reaction Al(acac)(CH3)* → Al(acac)* + CH3* on Al-terminated RuAl(100), acac: acetylacetonate
functional: optB88-vdW//rev-vdW-DF2
remark: the same calculation in rev-vdW-DF2 missed its lab check
activation barrier relative to the adsorbed reactant: 1.66 eV

loss of one H atom from adsorbed CH3CH2OH to the Rh(111) surface, leaving CH3CHOH* and H*, at a chlorine precoverage of 6.0 atoms per nm², A = 1.01 nm²
functional: r²SCAN+rVV10//rev-vdW-DF2
remark: the same calculation in rev-vdW-DF2 missed its lab check on clean surfaces' barriers; the slab's lower magnetic state isn't used
activation barrier relative to the adsorbed reactant: 0.82 eV
reverse activation energy relative to the separately adsorbed products: 0.59 eV
transition-state destabilisation relative to the clean surface, both energies referenced to the gas (positive = less stable): 0.00 eV

MoSi2(110) surface step SiCl3F(a) → SiCl3(a) + F(a) (tetragonal phase, Mo/Si-terminated)
functional: optB88-vdW//rev-vdW-DF2
remark: the same calculation in rev-vdW-DF2 missed its lab check; only an estimate, as no saddle converged
activation barrier relative to the adsorbed reactant: 0.95 eV
ETS relative to the gas-phase reactant: -0.86 eV

*SiHN(CH3)2 → *SiN(CH3)2 + *H over W(110)
functional: r²SCAN+rVV10//rev-vdW-DF2
remark: the same calculation in rev-vdW-DF2 missed its lab check; the top lies below the separated reactants or products
activation barrier relative to the adsorbed reactant: -0.02 eV

the reaction Al(N(CH3)2)(C2H5)* → Al(C2H5)* + N(CH3)2* on Al-terminated γ-TiAl(110)
functional: optB88-vdW//rev-vdW-DF2
remark: the same calculation in rev-vdW-DF2 missed its lab check
activation barrier relative to the adsorbed reactant: 0.72 eV

reaction Ir(MeCp)(chd)* → Ir(cyclo[C(CH2)CHCHCHCH])(chd)* + H* on Ir(211), chd: 1,3-cyclohexadiene
functional: r²SCAN+rVV10//rev-vdW-DF2
remark: the same calculation in rev-vdW-DF2 missed its lab check
activation barrier relative to the adsorbed reactant: 1.45 eV
ETS relative to the gas-phase reactant: -4.14 eV

reaction CH2N* → CH2* + N* on Si-terminated ZrSi2(021) (axes c < a < b)
functional: rev-vdW-DF2
remark: this method missed its lab check
activation barrier relative to the adsorbed reactant: 0.83 eV

elementary step Al(CH3)2I* + * → Al(CH3)2* + I* on Al3Ta(110) with Al termination
functional: rev-vdW-DF2
remark: this method missed its lab check; the top lies below the separated reactants or products
activation barrier relative to the adsorbed reactant: 0.25 eV
ETS relative to the gas-phase reactant: -1.37 eV